Ca2N2H (C2/c) / r2SCAN meta-GGA / average distance from the Ca site to its 8 nearest neighbors: 2.555 angstrom